rhombohedral Ba2BiAt (space group No. 166) / r2SCAN+rVV10 / mean Bader basin volume (Ba) 32.1 Å³ / mean Bader basin volume (Bi) 62.9 Å³ / mean Bader basin volume (At) 63.0 Å³
hexagonal AuCd3 (space group No. 185) / DFT-r2SCAN / mean Bader basin volume (Au) 23.4 Å³ / mean Bader basin volume (Cd) 20.0 Å³